Simulation summary

[G₀W₀@r2SCAN, before the exciton] ScGaAl2O6 [R3]: theoretical QP gap Eg (G₀W₀, no e–h interaction) = 7.38 eV
[G₀W₀@r2SCAN, before the exciton] Be2AlPN4 [I-42m]: theoretical QP gap Eg (G₀W₀, no e–h interaction) = 5.69 eV
[G₀W₀@r2SCAN, before the exciton] Li4OCl2 [I4/mmm]: theoretical QP gap Eg (G₀W₀, no e–h interaction) = 8.16 eV
[G₀W₀@r2SCAN, before the exciton] Mg2AlNbO6 [R3]: theoretical QP gap Eg (G₀W₀, no e–h interaction) = 6.36 eV
[G₀W₀@r2SCAN, before the exciton] C20H18O2N4 [P-1]: theoretical QP gap Eg (G₀W₀, no e–h interaction) = 2.12 eV
[G₀W₀@r2SCAN, before the exciton] MgAl2Te4 [I-4]: theoretical QP gap Eg (G₀W₀, no e–h interaction) = 3.55 eV
[G₀W₀@r2SCAN, before the exciton] NaAlVO4F [C2/c]: theoretical QP gap Eg (G₀W₀, no e–h interaction) = 5.97 eV
[G₀W₀@r2SCAN, before the exciton] K2NiF4-type dicalcium germanate [I4/mmm]: theoretical QP gap Eg (G₀W₀, no e–h interaction) = 5.86 eV
[G₀W₀@r2SCAN, before the exciton] wurtzite magnesium telluride: theoretical QP gap Eg (G₀W₀, no e–h interaction) = 4.14 eV
[G₀W₀@r2SCAN, before the exciton] Cs3Sb2Br6Cl3 [P-3m1]: theoretical QP gap Eg (G₀W₀, no e–h interaction) = 3.40 eV
[G₀W₀@r2SCAN, before the exciton] HgGaF5 [C2/c]: theoretical QP gap Eg (G₀W₀, no e–h interaction) = 6.01 eV
[G₀W₀@r2SCAN, before the exciton] ordered AgGa0.5Al0.5S2 [I-4]: theoretical QP gap Eg (G₀W₀, no e–h interaction) = 2.90 eV
[G₀W₀@r2SCAN, before the exciton] Ba3Si(BF4)4F6 [P1]: theoretical QP gap Eg (G₀W₀, no e–h interaction) = 13.02 eV
[G₀W₀@r2SCAN, before the exciton] LiMgVO4 [Cmcm]: theoretical QP gap Eg (G₀W₀, no e–h interaction) = 6.01 eV
[G₀W₀@r2SCAN, before the exciton] calcite-type AlBO3 [R-3c]: theoretical QP gap Eg (G₀W₀, no e–h interaction) = 9.47 eV
[G₀W₀@r2SCAN, before the exciton] CaSnO3 [R-3]: theoretical QP gap Eg (G₀W₀, no e–h interaction) = 5.53 eV